Calculated properties

A film with its surfaces parallel to the (100) planes of ordered Zr0.5Ti0.5Si (about 8 Å thick (on the ordered crystal's own axes), with Hf for the outermost Ti) was studied in DFT (r2SCAN), where its electron work function equals 3.53 eV.